Formula & Space group & Theory & Result \\
\hline
HgZn(SeCN)$_{4}$ & I$\bar{4}$, tetragonal & DFT (r2SCAN) & nearest neighbours (C–N) 1.16 Å; nearest neighbours (C–Se) 1.79 Å; nearest neighbours (Zn–N) 1.94 Å; nearest neighbours (Hg–Se) 2.70 Å \\
Pd$_{6}$AgZn$_{2}$ & Fmmm, orthorhombic & DFT (r2SCAN) & nearest neighbours (Pd–Zn) 2.64 Å; nearest neighbours (Pd–Ag) 2.69 Å \\
CaCrO$_{2}$I & C2/m, monoclinic & r2SCAN+U & nearest neighbours (Cr–O) 1.88 Å; nearest neighbours (Ca–O) 2.25 Å; nearest neighbours (Ca–I) 3.12 Å \\
KTaSiO$_{5}$ & C2/c, monoclinic & DFT (r2SCAN) & nearest neighbours (Si–O) 1.64 Å; nearest neighbours (Ta–O) 1.93 Å; nearest neighbours (K–O) 2.46 Å \\